tetragonal Ru$_{2}$Al$_{3}$ (space group I4/mmm), unsupported nanowire of diameter 1.09 nm with its axis along [110], made, 30-atom Al$_{18}$Ru$_{12}$ repeat unit by DFT-r2SCAN (remark: magnetic here, unlike the bulk, perhaps spuriously; functionals differ widely on its moments; its moments gain little, and may vanish with more k-points) -> maximum magnetic moment per atomic site 0.25 Bohr magnetons, min. on-site moment μ$_{min}$ (negative if antiparallel to μ$_{max}$) -0.18 Bohr magnetons, summed site magnetic moments Σm_i per 30-atom cell 0.20 Bohr magnetons
tetragonal TaAs (space group I4$_{1}$md), freestanding 2.93-nm-thick (001)-oriented thin film, asymmetric slab of 20 atomic layers, Ta-terminated top surface by DFT-r2SCAN (remark: magnetic here, unlike the bulk, perhaps spuriously) -> maximum magnetic moment per atomic site 0.81 Bohr magnetons, min. on-site moment μ$_{min}$ (negative if antiparallel to μ$_{max}$) -0.03 Bohr magnetons, summed site magnetic moments Σm_i per 20-atom cell 0.86 Bohr magnetons
cubic ScAl (space group Pm$\bar{3}$m), unsupported nanowire of diameter 1.36 nm with its axis along [110], made, 36-atom Al$_{18}$Sc$_{18}$ repeat unit by RPBE on rescaled r2SCAN geometries (remark: functionals differ widely on its moments) -> maximum magnetic moment per atomic site 0.30 Bohr magnetons, min. on-site moment μ$_{min}$ (negative if antiparallel to μ$_{max}$) -0.28 Bohr magnetons, summed site magnetic moments Σm_i per 36-atom cell 0.25 Bohr magnetons
tetragonal W$_{2}$N (space group I4$_{1}$/amd), unsupported nanowire of diameter 0.59 nm with its axis along [001], made, 18-atom W$_{12}$N$_{6}$ repeat unit by DFT-r2SCAN (remark: magnetic here, unlike the bulk, perhaps spuriously; functionals differ widely on its moments; another spin state competes) -> maximum magnetic moment per atomic site 0.14 Bohr magnetons, min. on-site moment μ$_{min}$ (negative if antiparallel to μ$_{max}$) -0.14 Bohr magnetons, summed site magnetic moments Σm_i per 18-atom cell 0.00 Bohr magnetons